DFT results

harmonic transition-state theory on rev-vdW-DF2 gives the reaction Al(C2H5)3* → Al(C2H5)2* + C2H5* on Al/Ni-terminated NiAl(110) precovered with 3.2 C2H5 per nm² (0.94 nm² cell) (remark: this method missed its lab check on clean surfaces' barriers; the saddle has no imaginary mode on a rigid slab; may be too fast, as any rise to the separated fragments isn't counted) a base-10 logarithm of the forward reaction rate constant in s⁻¹ at 200 °C of 10.9, a base-10 logarithm of the forward reaction rate constant in s⁻¹ at 300 °C of 11.2, a base-10 logarithm of the forward reaction rate constant in s⁻¹ at 400 °C of 11.4 and a log10 of the reactive sticking probability at 300 °C, assuming no blocking by the layer of -0.3. RPBE//r²SCAN+rVV10 predicts that the removal of one surface atom as SiF4(g) on α-cristobalite SiO<sub>2</sub>(101) precovered with 4.9 F/nm², with 0.6 O/nm² each then replaced by 2 F (1.63 nm² cell) (remark: not checked against measurements; an upper bound) has a removal energy at the easiest site found, with any ligands taken from the surface of 3.82 eV.